isolated slab with 5 metal-atom layers built from bulk ferroelectric Pca21 HfO2 in the (111) orientation, polar axis c, with 4 H2O taken up on each face per 45 Å² cell | r2SCAN+rVV10 (remark: not checked against measurements; includes the effect of the field from its faces' net charge) | excess normal force per unit width per face along the 7.11 Å cell edge (positive in tension): -1.06 N/m | excess stress per surface transverse to the 7.11 Å cell edge (positive values tensile): -0.48 N/m | magnitude of the excess shear stress per face along the 7.11 Å cell edge: 0.49 N/m